Simulation summary

Within DFT (r2SCAN), LuGaPAs (Pmm2) (+1.6% biaxial strain in the (010) plane) is found to have a theoretical E_gap of 0.50 eV.
Within DFT (r2SCAN), TiTa3Mo4 (Cmm2) (+0.5% biaxial strain in the (010) plane) is found to have a theoretical E_gap of 0.00 eV.
Experiment gives unstrained Si3N4 (amorphous) a band gap of 5.0 eV (298 K). Within HSE06@PBE, willemite-II silicon nitride ((111)-plane biaxial strain: -1%) is found to have a theoretical E_gap of 5.52 eV.
Within DFT (r2SCAN), rhombohedral molybdenum iridium oxide (Mo3IrO8) (#148) ((0001)-plane biaxial strain: -2.4%) is found to have a theoretical E_gap of 0.00 eV.
trigonal CdSiCS (#156) ([0001] axis strained uniaxially by -1.5%) was studied in hybrid DFT (HSE06), where its theoretical E_gap equals 1.73 eV.
Within DFT (PBE), orthorhombic titanium tantalum niobium oxide (TiTa2NbO8) (#47) is found to have a theoretical E_gap of 0.00 eV.
Experiment gives Na0.5Bi0.5TiO3 (alloy, R3c) an optical gap of 3.03 eV (ceramic, direct-gap Tauc extrapolation, UV-visible Tauc plot). Within GW (G0W0@PBE), tetragonal sodium bismuth titanate (#99) is found to have a theoretical E_gap of 4.16 eV.
tetragonal YGe2NbO8 (#82) was studied in HSE06@PBE, where its theoretical E_gap equals 4.93 eV.
A 2D form of cobalt iridium chloride (CoIrCl6) (+0.75% in-plane biaxial strain) was studied in HSE03, where its theoretical E_gap equals 2.20 eV.
Within PBE0@PBE, monoclinic indium gallium aluminum nitride (In2GaAl3N6) (#8) is found to have a theoretical E_gap of 3.20 eV.
orthorhombic titanium vanadium niobium oxide (TiV2NbO8) (#35) ([001] axis strained uniaxially by -2%) was studied in DFT (PBE), where its theoretical E_gap equals 0.00 eV.
trigonal ordered W0.5Mo0.5S0.75Se1.25 (#156) (under an applied pressure of 8 GPa) was studied in GFN1-xTB (tight binding), where its theoretical E_gap equals 0.71 eV.